Computed values

A Cl atom (no bond to the surface; accepting 3 H bonds from O) of reacted HCl (split into Cl (with no bond to the surface) and H (on O)) on AlN(0001) with 75% OH and 25% H$_2$O on the top-layer Al sites (adsorbate coverage of 1.00 per nm²) was studied in r²SCAN ΔSCF on r²SCAN+rVV10 geometries (remark: its lab check passed, but had no case like this; the slab has an unscreened polarization field; the surface is metastable, as it has a lower form; the slab's own field lowers the top's lines by roughly 0.55 eV against the substrate's; other products may be lower), where its binding energy E$_b$ of the chlorine 2p3/2 level with respect to the vacuum level of the surface without adsorbates (calibrated to one measured line) equals 202.62 eV.
The band of the scissor of CH2 bonded to C and N (mixed with the antisymmetric deformation of CH3 bonded to C; antisymmetric deformation of CH3 bonded to N; one mode per cell) at the reacting site before the step (O)2Hf(NEtMe)2* + H2O → (O)2Hf(NEtMe)(OH)* + HNEtMe (earlier: Hf(NEtMe)4 binds at O-H and loses NEtMe as HNEtMe, then the grafted group loses NEtMe as HNEtMe to another O-H) on a-SiO$_2$ (4.1 OH/nm²) (simulation cell of 1.5 nm²) was studied in DFT-PBEsol (remark: not checked against measurements; one small patch, and a learned potential made the glass; rough, from few k-points), where its IR band intensity per simulation cell (sum over both field directions parallel to the surface) equals 1.4 km/mol.
Ta(NH$_2$)$_2$Br$_3$ + NH$_3$ → Ta(NH$_2$)$_3$Br$_2$ + HBr (gas-phase protonolysis) was studied in transition-state theory with Eckart tunneling on PBE0-D3(BJ)//ωB97X-D3(BJ) (remark: the same calculation in ωB97M-V missed its lab check on rates), where its base-10 logarithm of the limiting high-pressure rate constant k$_∞$ in cm³ molecule⁻¹ s⁻¹ at 100 °C equals -17.4, its base-10 logarithm of the limiting high-pressure rate constant k$_∞$ in cm³ molecule⁻¹ s⁻¹ at 200 °C equals -16.2, its base-10 logarithm of the limiting high-pressure rate constant k$_∞$ in cm³ molecule⁻¹ s⁻¹ at 300 °C equals -15.6 and its base-10 logarithm of the limiting high-pressure rate constant k$_∞$ in cm³ molecule⁻¹ s⁻¹ at 400 °C equals -15.3.
thermal ALD of MoSi2 on Mo/Si-terminated tetragonal MoSi2(110) from MoI4, then SiH4 (doses: 10 Pa for 2 s then 100 Pa for 10 s, with 5 s purges) was studied in a mean-field microkinetic model on RPBE//rev-vdW-DF2 (worse than guessing on published processes) (remark: this model missed its lab check; growth from the precursor alone may be false; unlimited, CVD-like growth from an endless supply of gas; the amount may depend on the film's assumed reach), where its net areal density of Mo atoms added per cycle at 400 °C equals 32 atoms/nm² and its net areal density of Si atoms added per cycle at 400 °C equals 65 atoms/nm².